We ran rev-vdW-DF2 on the net reaction Mo(CO)6(g) + 2SiCl4(g) + 4H2(g) = MoSi2(s) + 6CO(g) + 8HCl(g) (remark: this method missed its lab check, putting depositions too far uphill) and found that its E_elec(products) − E_elec(reactants) is 9.58 eV, its Gibbs free energy of reaction at 200 °C and 1 bar partial pressure of each gas is 4.28 eV, its Gibbs free energy of reaction at 300 °C and 1 bar partial pressure of each gas is 3.25 eV and its Gibbs free energy of reaction at 400 °C and 1 bar partial pressure of each gas is 2.22 eV.
When the reaction Ru(EtCp)(dmpd)(g) → Ru(s) + 9 C(s) + 5 CH4(g) (dmpd: 2,4-dimethylpentadienyl) is calculated with optB88-vdW//rev-vdW-DF2 (remark: this method missed its lab check, putting depositions too far uphill), the E_elec(products) − E_elec(reactants) is -5.42 eV, the Gibbs free energy of reaction at 200 °C and 1 bar partial pressure of each gas is -8.07 eV, the Gibbs free energy of reaction at 300 °C and 1 bar partial pressure of each gas is -8.56 eV and the Gibbs free energy of reaction at 400 °C and 1 bar partial pressure of each gas is -9.03 eV.
We ran RPBE//rev-vdW-DF2 on the reaction Ir(C2H4)2Cp(g) + 9 (CH3)2NNH2(g) → Ir(s) + 9 CH3NCH2(g) + 9 HCN(g) + 31/2 H2(g) (remark: this method missed its lab check, putting depositions too far uphill) and found that its E_elec(products) − E_elec(reactants) is 11.78 eV, its Gibbs free energy of reaction at 200 °C and 1 bar partial pressure of each gas is -8.85 eV, its Gibbs free energy of reaction at 300 °C and 1 bar partial pressure of each gas is -12.23 eV and its Gibbs free energy of reaction at 400 °C and 1 bar partial pressure of each gas is -15.66 eV.
When the reaction Rh(acac)(cod)(g) + 41/6 Zn(C2H5)2(g) → Rh(s) + 41/6 Zn(g) + CH2CO(g) + 56/3 C2H4(g) + CO(g) + 16/3 H2(g) (acac: acetylacetonate, cod: 1,5-cyclooctadiene) is calculated with rev-vdW-DF2 (remark: this method missed its lab check, putting depositions too far uphill), the E_elec(products) − E_elec(reactants) is 18.96 eV, the Gibbs free energy of reaction at 200 °C and 1 bar partial pressure of each gas is 0.51 eV, the Gibbs free energy of reaction at 300 °C and 1 bar partial pressure of each gas is -2.87 eV and the Gibbs free energy of reaction at 400 °C and 1 bar partial pressure of each gas is -6.23 eV.
When the reaction Mo(PhEt)2(g) + 16 H2O2(g) → Mo(s) + 16 CO2(g) + 26 H2(g) (PhEt: ethylbenzene) is calculated with RPBE//rev-vdW-DF2 (remark: this method missed its lab check, putting depositions too far uphill), the E_elec(products) − E_elec(reactants) is -42.37 eV, the Gibbs free energy of reaction at 200 °C and 1 bar partial pressure of each gas is -61.42 eV, the Gibbs free energy of reaction at 300 °C and 1 bar partial pressure of each gas is -64.36 eV and the Gibbs free energy of reaction at 400 °C and 1 bar partial pressure of each gas is -67.34 eV.
When the reaction 13 NiSi(s) + Ni(CH2CHCH2)2(g) → 7 Ni2Si(s) + 6 SiC(s) + 5 H2(g) is calculated with rev-vdW-DF2 (remark: this method missed its lab check, putting depositions too far uphill), the E_elec(products) − E_elec(reactants) is -2.92 eV, the Gibbs free energy of reaction at 200 °C and 1 bar partial pressure of each gas is -5.70 eV, the Gibbs free energy of reaction at 300 °C and 1 bar partial pressure of each gas is -6.09 eV and the Gibbs free energy of reaction at 400 °C and 1 bar partial pressure of each gas is -6.47 eV.
We ran r2SCAN+rVV10//rev-vdW-DF2 on the reaction 2 IrSi(s) + IrCp(CO)2(g) → Ir3Si(s) + SiO2(s) + 23/4 C(s) + 5/4 CH4(g) (remark: this method missed its lab check, putting depositions too far uphill) and found that its E_elec(products) − E_elec(reactants) is -7.84 eV, its Gibbs free energy of reaction at 200 °C and 1 bar partial pressure of each gas is -7.29 eV, its Gibbs free energy of reaction at 300 °C and 1 bar partial pressure of each gas is -7.19 eV and its Gibbs free energy of reaction at 400 °C and 1 bar partial pressure of each gas is -7.07 eV.
We ran optB88-vdW//rev-vdW-DF2 on the reaction Ni(tmeda)Cl2(g) + Si2H6(g) → NiSi(s) + tmeda(g) + SiCl2(g) + 3 H2(g) (tmeda: tetramethylethylenediamine) (remark: this method missed its lab check, putting depositions too far uphill) and found that its E_elec(products) − E_elec(reactants) is -0.58 eV, its Gibbs free energy of reaction at 200 °C and 1 bar partial pressure of each gas is -2.72 eV, its Gibbs free energy of reaction at 300 °C and 1 bar partial pressure of each gas is -3.11 eV and its Gibbs free energy of reaction at 400 °C and 1 bar partial pressure of each gas is -3.51 eV.
We ran RPBE//rev-vdW-DF2 on the reaction 3 Rh(CH2CHCH2)3(g) + 4 SiH3N(CH3)2(g) → Rh3Si4(s) + 9 CH3CHCH2(g) + 4 CH3NCH2(g) + 7/2 H2(g) (remark: this method missed its lab check, putting depositions too far uphill) and found that its E_elec(products) − E_elec(reactants) is -7.23 eV, its Gibbs free energy of reaction at 200 °C and 1 bar partial pressure of each gas is -14.60 eV, its Gibbs free energy of reaction at 300 °C and 1 bar partial pressure of each gas is -16.07 eV and its Gibbs free energy of reaction at 400 °C and 1 bar partial pressure of each gas is -17.53 eV.
When the reaction TiBr4(g) + 7/2 [AlCl3]2(g) + 13/2 H2(g) → Al3Ti(s) + 4 AlBrCl2(g) + 13 HCl(g) is calculated with rev-vdW-DF2 (remark: this method missed its lab check, putting depositions too far uphill), the E_elec(products) − E_elec(reactants) is 16.72 eV, the Gibbs free energy of reaction at 200 °C and 1 bar partial pressure of each gas is 12.05 eV, the Gibbs free energy of reaction at 300 °C and 1 bar partial pressure of each gas is 11.12 eV and the Gibbs free energy of reaction at 400 °C and 1 bar partial pressure of each gas is 10.20 eV.
We ran optB88-vdW//rev-vdW-DF2 on the net reaction Ni(PF3)4(g) + 2SiHCl3(g) + 2H2(g) = NiSi2(s) + 4PF3(g) + 6HCl(g) (remark: this method missed its lab check, putting depositions too far uphill) and found that its E_elec(products) − E_elec(reactants) is 5.77 eV, its Gibbs free energy of reaction at 200 °C and 1 bar partial pressure of each gas is 1.93 eV, its Gibbs free energy of reaction at 300 °C and 1 bar partial pressure of each gas is 1.19 eV and its Gibbs free energy of reaction at 400 °C and 1 bar partial pressure of each gas is 0.46 eV.
We ran r2SCAN+rVV10//rev-vdW-DF2 on the reaction Co(CO)3(NO)(g) + 2 SiH4(g) → CoSi2(s) + 3 CO(g) + 4 H2(g) + NO(g) (remark: this method missed its lab check, putting depositions too far uphill) and found that its E_elec(products) − E_elec(reactants) is 1.99 eV, its Gibbs free energy of reaction at 200 °C and 1 bar partial pressure of each gas is -1.22 eV, its Gibbs free energy of reaction at 300 °C and 1 bar partial pressure of each gas is -1.82 eV and its Gibbs free energy of reaction at 400 °C and 1 bar partial pressure of each gas is -2.43 eV.
We ran optB88-vdW//rev-vdW-DF2 on the reaction 2 Ni(acac)2(g) + 1/2 Si2Cl6(g) + 31/2 H2(g) → Ni2Si(s) + 10 C2H4(g) + 3 HCl(g) + 8 H2O(g) (acac: acetylacetonate) (remark: this method missed its lab check, putting depositions too far uphill) and found that its E_elec(products) − E_elec(reactants) is 2.45 eV, its Gibbs free energy of reaction at 200 °C and 1 bar partial pressure of each gas is -0.12 eV, its Gibbs free energy of reaction at 300 °C and 1 bar partial pressure of each gas is -0.99 eV and its Gibbs free energy of reaction at 400 °C and 1 bar partial pressure of each gas is -1.81 eV.
When the reaction Ru(Me-amd)2(CO)2(g) + 7/2 CH3OH(g) → Ru(s) + 11/2 CO(g) + 2 N2(g) + 8 CH4(g) (Me-amd: N,N'-dimethylacetamidinate) is calculated with r2SCAN+rVV10//rev-vdW-DF2 (remark: this method missed its lab check, putting depositions too far uphill), the E_elec(products) − E_elec(reactants) is 1.47 eV, the Gibbs free energy of reaction at 200 °C and 1 bar partial pressure of each gas is -6.74 eV, the Gibbs free energy of reaction at 300 °C and 1 bar partial pressure of each gas is -8.23 eV and the Gibbs free energy of reaction at 400 °C and 1 bar partial pressure of each gas is -9.70 eV.
When the reaction 16/3 RuAl(s) + Ru(Me-amd)2(CO)2(g) → 2/3 Al2O3(s) + 4 AlN(s) + 19/3 Ru(s) + 11/2 C(s) + 9/2 CH4(g) (Me-amd: N,N'-dimethylacetamidinate) is calculated with r2SCAN+rVV10//rev-vdW-DF2 (remark: this method missed its lab check, putting depositions too far uphill), the E_elec(products) − E_elec(reactants) is -16.79 eV, the Gibbs free energy of reaction at 200 °C and 1 bar partial pressure of each gas is -18.04 eV, the Gibbs free energy of reaction at 300 °C and 1 bar partial pressure of each gas is -18.21 eV and the Gibbs free energy of reaction at 400 °C and 1 bar partial pressure of each gas is -18.37 eV.
When the reaction Rh(CH2CHCH2)3(g) + Al(CH3)3(g) + 7/3 H2(g) → RhAl(s) + 29/9 CH3CHCH2(g) + 7/3 CH4(g) is calculated with RPBE//rev-vdW-DF2 (remark: this method missed its lab check, putting depositions too far uphill), the E_elec(products) − E_elec(reactants) is -5.94 eV, the Gibbs free energy of reaction at 200 °C and 1 bar partial pressure of each gas is -6.54 eV, the Gibbs free energy of reaction at 300 °C and 1 bar partial pressure of each gas is -6.74 eV and the Gibbs free energy of reaction at 400 °C and 1 bar partial pressure of each gas is -6.92 eV.
When the reaction Al(CH3CH(CH2)CH3)3(g) + Co(CH2CHCH2)(CO)3(g) → CoAl(s) + 3 CH3C(CH2)CH3(g) + 3/2 C2H2(g) + 3 CO(g) + 5/2 H2(g) is calculated with RPBE//rev-vdW-DF2 (remark: this method missed its lab check, putting depositions too far uphill), the E_elec(products) − E_elec(reactants) is 5.60 eV, the Gibbs free energy of reaction at 200 °C and 1 bar partial pressure of each gas is -0.77 eV, the Gibbs free energy of reaction at 300 °C and 1 bar partial pressure of each gas is -1.90 eV and the Gibbs free energy of reaction at 400 °C and 1 bar partial pressure of each gas is -3.04 eV.
We ran rev-vdW-DF2 on the reaction Ti(N(CH3)2)2Cl2(g) + 3 SiH2Cl2(g) → TiSi2(s) + 2 CH3NCH2(g) + SiCl2(g) + H2(g) + 6 HCl(g) (remark: this method missed its lab check, putting depositions too far uphill) and found that its E_elec(products) − E_elec(reactants) is 8.67 eV, its Gibbs free energy of reaction at 200 °C and 1 bar partial pressure of each gas is 4.44 eV, its Gibbs free energy of reaction at 300 °C and 1 bar partial pressure of each gas is 3.67 eV and its Gibbs free energy of reaction at 400 °C and 1 bar partial pressure of each gas is 2.89 eV.
When the reaction Ru(s) + SiH(CH3)3(g) → RuSi(s) + 1/2 C(s) + 5/2 CH4(g) is calculated with rev-vdW-DF2 (remark: not checked against measurements), the E_elec(products) − E_elec(reactants) is -1.58 eV, the Gibbs free energy of reaction at 200 °C and 1 bar partial pressure of each gas is -2.31 eV, the Gibbs free energy of reaction at 300 °C and 1 bar partial pressure of each gas is -2.47 eV and the Gibbs free energy of reaction at 400 °C and 1 bar partial pressure of each gas is -2.61 eV.
When NbBr5(g) + 13/4 SiH2Cl2(g) → NbSi2(s) + 5/4 SiBr4(g) + 13/2 HCl(g) is calculated with RPBE//rev-vdW-DF2 (remark: this method missed its lab check, putting depositions too far uphill), the E_elec(products) − E_elec(reactants) is 3.17 eV, the Gibbs free energy of reaction at 200 °C and 1 bar partial pressure of each gas is 1.18 eV, the Gibbs free energy of reaction at 300 °C and 1 bar partial pressure of each gas is 0.80 eV and the Gibbs free energy of reaction at 400 °C and 1 bar partial pressure of each gas is 0.41 eV.
When the reaction 2 Ir(EtCp)(cod)(g) + 9 Al(N(CH3)2)3(g) → Ir2Al9(s) + 27 CH3NCH2(g) + 15 C2H4(g) + 9/2 H2(g) (cod: 1,5-cyclooctadiene) is calculated with RPBE//rev-vdW-DF2 (remark: this method missed its lab check, putting depositions too far uphill), the E_elec(products) − E_elec(reactants) is 26.90 eV, the Gibbs free energy of reaction at 200 °C and 1 bar partial pressure of each gas is -5.16 eV, the Gibbs free energy of reaction at 300 °C and 1 bar partial pressure of each gas is -10.99 eV and the Gibbs free energy of reaction at 400 °C and 1 bar partial pressure of each gas is -16.80 eV.
When TaI5(g) + 13/4 SiH4(g) → TaSi2(s) + 5/4 SiI4(g) + 13/2 H2(g) is calculated with rev-vdW-DF2 (remark: this method missed its lab check, putting depositions too far uphill), the E_elec(products) − E_elec(reactants) is -1.76 eV, the Gibbs free energy of reaction at 200 °C and 1 bar partial pressure of each gas is -3.59 eV, the Gibbs free energy of reaction at 300 °C and 1 bar partial pressure of each gas is -3.93 eV and the Gibbs free energy of reaction at 400 °C and 1 bar partial pressure of each gas is -4.29 eV.
We ran rev-vdW-DF2 on the reaction 2 IrSi(s) + SiH2Cl2(g) → 1/2 Ir4Si5(s) + 1/2 SiCl4(g) + H2(g) (remark: not checked against measurements) and found that its E_elec(products) − E_elec(reactants) is -0.34 eV, its Gibbs free energy of reaction at 200 °C and 1 bar partial pressure of each gas is -0.47 eV, its Gibbs free energy of reaction at 300 °C and 1 bar partial pressure of each gas is -0.50 eV and its Gibbs free energy of reaction at 400 °C and 1 bar partial pressure of each gas is -0.52 eV.
We ran RPBE//rev-vdW-DF2 on the reaction Ru(chd)(CO)3(g) + 6 Al(CH3)3(g) → RuAl6(s) + chd(g) + 3 CO(g) + 18 CH3(g) (chd: 1,3-cyclohexadiene) (remark: this method missed its lab check, putting depositions too far uphill) and found that its E_elec(products) − E_elec(reactants) is 30.27 eV, its Gibbs free energy of reaction at 200 °C and 1 bar partial pressure of each gas is 19.04 eV, its Gibbs free energy of reaction at 300 °C and 1 bar partial pressure of each gas is 17.06 eV and its Gibbs free energy of reaction at 400 °C and 1 bar partial pressure of each gas is 15.10 eV.
When the reaction RuCp2(g) + 1/3 Si3H8(g) → RuSi(s) + 2 CpH(g) + 1/3 H2(g) is calculated with optB88-vdW//rev-vdW-DF2 (remark: this method missed its lab check, putting depositions too far uphill), the E_elec(products) − E_elec(reactants) is -1.24 eV, the Gibbs free energy of reaction at 200 °C and 1 bar partial pressure of each gas is -1.91 eV, the Gibbs free energy of reaction at 300 °C and 1 bar partial pressure of each gas is -2.07 eV and the Gibbs free energy of reaction at 400 °C and 1 bar partial pressure of each gas is -2.21 eV.
We ran rev-vdW-DF2 on the reaction TaF5(g) + 5/2 [AlH(CH3)2]2(g) → Ta(s) + 1/2 Al(CH3)3(g) + 4 Al(CH3)2F(g) + 1/2 Al(CH3)F2(g) + 5/2 H2(g) (remark: this method missed its lab check, putting depositions too far uphill) and found that its E_elec(products) − E_elec(reactants) is -0.17 eV, its Gibbs free energy of reaction at 200 °C and 1 bar partial pressure of each gas is -3.27 eV, its Gibbs free energy of reaction at 300 °C and 1 bar partial pressure of each gas is -3.88 eV and its Gibbs free energy of reaction at 400 °C and 1 bar partial pressure of each gas is -4.49 eV.
We ran rev-vdW-DF2 on the reaction 20 CoSi2(s) + Co(iPr-amd)2(g) → Si3N4(s) + 21 CoSi(s) + 16 SiC(s) + 17 H2(g) (iPr-amd: N,N'-diisopropylacetamidinate) (remark: this method missed its lab check, putting depositions too far uphill) and found that its E_elec(products) − E_elec(reactants) is -10.47 eV, its Gibbs free energy of reaction at 200 °C and 1 bar partial pressure of each gas is -21.76 eV, its Gibbs free energy of reaction at 300 °C and 1 bar partial pressure of each gas is -23.35 eV and its Gibbs free energy of reaction at 400 °C and 1 bar partial pressure of each gas is -24.94 eV.